DFT results

## Al(CH3CH(CH2)CH3)F adsorbed on Al-terminated Al3Ta(110)
rev-vdW-DF2 results
q_Bader(ads): -0.34 e
ΔΦ_ads at an area of 1.4 nm² per adsorbate: -0.13 eV
highest harmonic vibrational frequency of the adsorbate: 3002 cm^-1

## CH2C_ad on the mixed Ni–Si termination of NiSi(111) already covered by Si adatoms at an areal density of 13.0 nm⁻², lateral cell area: 1.16 nm²
rev-vdW-DF2 results
q_Bader(ads): -2.14 e
ΔWF on adsorption: -0.12 eV
highest harmonic vibrational frequency of the adsorbate: 2973 cm^-1

## pyridine adsorbed on bare monoclinic HfO2(-111), 0.76 intact molecules per nm²
r²SCAN+rVV10 results
total Bader charge summed over the adsorbate atoms, net of nuclear charge: 0.06 e
VL shift upon adsorption: -1.10 eV

## cyclo-[CH(SiCl2)CHCHCHCH] on Si-terminated NiSi2(111)
rev-vdW-DF2 results
q_Bader(ads): -1.17 e
ΔΦ_ads at an area of 1.15 nm² per adsorbate: -0.06 eV
highest harmonic vibrational frequency of the adsorbate: 3097 cm^-1

## atomic Cl adsorbed on Cu(100), with half a layer of Cl in fourfold hollows (c(2×2)), 0.99/nm² coverage
r²SCAN+rVV10 results
total Bader charge summed over the adsorbate atoms, net of nuclear charge: -0.51 e
adsorbate-induced work-function shift, Δφ: 0.38 eV
adsorbate spin magnetic moment from Hirshfeld partitioning (absolute value): 0.00 μ_B

## CH3CH(CH)NCHCNC(CH2)CH2 adsorbed on Ni(111)
rev-vdW-DF2 results
q_Bader(ads): -1.21 e
ΔΦ_ads at an area of 1.32 nm² per adsorbate: -0.93 eV
highest harmonic vibrational frequency of the adsorbate: 3081 cm^-1

## SiMe2(NMe2)2 adsorbed on amorphous Al2O3 with 7.2 OH per nm², 0.90 intact molecules per nm²
r²SCAN+rVV10 results
remark: one small patch, and a learned potential made the glass; the surface is metastable, as it has a lower form
total Bader charge summed over the adsorbate atoms, net of nuclear charge: 0.06 e
VL shift upon adsorption: -1.09 eV

## Sn(OMe)4 adsorbed on α-cristobalite SiO2(101) with 4.9 single silanols per nm², coverage 0.61 per nm², intact
r²SCAN+rVV10 results
total Bader charge summed over the adsorbate atoms, net of nuclear charge: 0.00 e
VL shift upon adsorption: -0.22 eV

## Ni(cyclo[CCHCHCHCH]) adsorbed on Al/Ni-terminated NiAl(110) precovered with 1.8 Ni(Cp) per nm², 1.64 nm² cell
rev-vdW-DF2 results
q_Bader(ads): -1.13 e
ΔWF on adsorption: -0.17 eV
highest harmonic vibrational frequency of the adsorbate: 3140 cm^-1

## PH2/Ir(111)
rev-vdW-DF2 results
q_Bader(ads): 0.25 e
ΔΦ_ads at an area of 1.03 nm² per adsorbate: -0.53 eV
highest harmonic vibrational frequency of the adsorbate: 2317 cm^-1

## SiOH/Ru(0001)
rev-vdW-DF2 results
q_Bader(ads): 0.48 e
ΔΦ_ads at an area of 1.02 nm² per adsorbate: -0.29 eV
highest harmonic vibrational frequency of the adsorbate: 3712 cm^-1

## Si2Cl6 adsorbed on bare monoclinic ZrO2(-111), coverage 0.75 per nm², intact
r²SCAN+rVV10 results
remark: at best metastable, as a reacted form is lower in r2SCAN+rVV10
total Bader charge summed over the adsorbate atoms, net of nuclear charge: 0.05 e
VL shift upon adsorption: 0.78 eV

## CH2CHC_ad on N-term. ε-TaN(10-11)
rev-vdW-DF2 results
q_Bader(ads): -1.53 e
ΔΦ_ads at an area of 1.12 nm² per adsorbate: 0.19 eV
highest harmonic vibrational frequency of the adsorbate: 3052 cm^-1

## acetylacetone (enol) adsorbed on hydroxylated hexagonal La2O3(0001), with 10.0 OH per nm², coverage 0.83 per nm², intact
r²SCAN+rVV10 results
remark: one of several forms of this termination; the surface is metastable, as it has a lower form; at best metastable, as a reacted form is lower in r2SCAN+rVV10; a bond of the surface opens
total Bader charge summed over the adsorbate atoms, net of nuclear charge: -0.31 e
VL shift upon adsorption: 0.35 eV

## Mo(NH2)Br3 adsorbate on the mixed molybdenum/nitrogen termination of beta-Mo2N(001)
rev-vdW-DF2 results
q_Bader(ads): -1.03 e
ΔΦ_ads at an area of 1.08 nm² per adsorbate: 0.01 eV
highest harmonic vibrational frequency of the adsorbate: 3394 cm^-1

## WCl6 adsorbed on hydroxylated anatase TiO2(001), with 4.7 terminal OH per nm², coverage 0.78 per nm², intact
r²SCAN+rVV10 results
remark: the real surface's reconstruction is left out
total Bader charge summed over the adsorbate atoms, net of nuclear charge: 0.01 e
VL shift upon adsorption: -0.21 eV

## MoF6 adsorbed on Si0.5Ge0.5(100)-(2×1), with one H on each dimer atom, coverage 0.82 per nm², intact
r²SCAN+rVV10 results
remark: the gap nearly closes, so it's sensitive to the cell and method; one random arrangement of the alloy; at best metastable, as a reacted form is lower in r2SCAN+rVV10
total Bader charge summed over the adsorbate atoms, net of nuclear charge: -0.48 e
VL shift upon adsorption: 1.02 eV
adsorbate spin magnetic moment from Hirshfeld partitioning (absolute value): 0.44 μ_B

## CHCHCHCHCHC adsorbed on the Al-terminated (110) surface of γ-TiAl
rev-vdW-DF2 results
q_Bader(ads): -4.36 e
ΔΦ_ads at an area of 1.37 nm² per adsorbate: -0.35 eV
highest harmonic vibrational frequency of the adsorbate: 3026 cm^-1

## cyclo-CCH2CH(O)CHCHCH_ads at the Mo(110) surface
rev-vdW-DF2 results
q_Bader(ads): -1.81 e
ΔΦ_ads at an area of 1.12 nm² per adsorbate: -0.77 eV
highest harmonic vibrational frequency of the adsorbate: 3039 cm^-1

## Ti(N(CH3)2)2(NH3)Cl adsorbed on N/Ti-terminated TiN(100)
rev-vdW-DF2 results
q_Bader(ads): -0.34 e
ΔΦ_ads at an area of 1.07 nm² per adsorbate: -0.69 eV
highest harmonic vibrational frequency of the adsorbate: 3465 cm^-1

## SiI3 adsorbed on the Si-terminated (112) surface of tetragonal MoSi2
rev-vdW-DF2 results
q_Bader(ads): -0.27 e
ΔΦ_ads at an area of 1.24 nm² per adsorbate: 0.31 eV
highest harmonic vibrational frequency of the adsorbate: 370 cm^-1

## Ti(CH3NCH2)(N(CH3)2)Cl2 adsorbed on Si-terminated C54-TiSi2(111)
rev-vdW-DF2 results
q_Bader(ads): -1.70 e
ΔΦ_ads at an area of 1.36 nm² per adsorbate: -0.40 eV
highest harmonic vibrational frequency of the adsorbate: 3047 cm^-1

## dicobalt hexacarbonyl tert-butylacetylene adsorbed on AlN(0001), with NH2 on three in four of the top Al atoms and NH3 on the rest, coverage 1.00 per nm², intact
r²SCAN+rVV10 results
remark: the slab has an unscreened polarization field
total Bader charge summed over the adsorbate atoms, net of nuclear charge: -0.06 e
VL shift upon adsorption: 0.40 eV

## CH2CHCH2 adsorbed on δ-Ni2Si(100) (b < a < c setting) with Ni termination
rev-vdW-DF2 results
q_Bader(ads): -0.18 e
ΔΦ_ads at an area of 1.05 nm² per adsorbate: -0.40 eV
highest harmonic vibrational frequency of the adsorbate: 3117 cm^-1

## Rh(cyclo[C(CHCH3)CHCHCHCH])* on Rh(211)
rev-vdW-DF2 results
q_Bader(ads): -0.11 e
ΔΦ_ads at an area of 1.07 nm² per adsorbate: -0.92 eV
highest harmonic vibrational frequency of the adsorbate: 3108 cm^-1

## MoO2Cl2 adsorbed on hydroxylated rutile SnO2(110), with 4.7 terminal OH and 4.7 bridging OH per nm², 0.78 intact molecules per nm²
r²SCAN+rVV10 results
total Bader charge summed over the adsorbate atoms, net of nuclear charge: -0.13 e
VL shift upon adsorption: 0.90 eV

## AlF(CH3CH(CH2)CH3)3 adsorbed on the mixed Al–Rh termination of RhAl(110)
rev-vdW-DF2 results
q_Bader(ads): -0.75 e
ΔΦ_ads at an area of 1.77 nm² per adsorbate: -0.27 eV
highest harmonic vibrational frequency of the adsorbate: 3003 cm^-1

## CH3C/W(110)
rev-vdW-DF2 results
q_Bader(ads): -0.93 e
ΔΦ_ads at an area of 1.14 nm² per adsorbate: -0.23 eV
highest harmonic vibrational frequency of the adsorbate: 2972 cm^-1

## pyridine adsorbed on bare Pd(111), coverage 0.95 per nm², intact
r²SCAN+rVV10 results
total Bader charge summed over the adsorbate atoms, net of nuclear charge: -0.13 e
adsorbate-induced work-function shift, Δφ: -0.84 eV

## Sc(CH3NCH2)(ads) on Al3Sc(111) with Al/Sc termination
rev-vdW-DF2 results
q_Bader(ads): -0.06 e
ΔΦ_ads at an area of 1.16 nm² per adsorbate: -1.00 eV
highest harmonic vibrational frequency of the adsorbate: 2931 cm^-1

## Ru(EtCp)2 adsorbed on bare α-MoO3(010), coverage 0.77 per nm², intact
r²SCAN+rVV10 results
remark: the gap nearly closes, so it's sensitive to the cell and method
total Bader charge summed over the adsorbate atoms, net of nuclear charge: 0.70 e
VL shift upon adsorption: -2.08 eV
adsorbate spin magnetic moment from Hirshfeld partitioning (absolute value): 0.69 μ_B

## atomic H adsorbed on bare 4H-SiC(11-20), 0.93/nm² coverage
r²SCAN+rVV10 results
total Bader charge summed over the adsorbate atoms, net of nuclear charge: 0.05 e
VL shift upon adsorption: -0.19 eV
adsorbate spin magnetic moment from Hirshfeld partitioning (absolute value): 0.00 μ_B